Simulation summary

| Formula | Symmetry | Functional | Volume [Å3/atom] |
|---|---|---|---|
| PtRh2Co3 | P1 | PBEsol | 12 |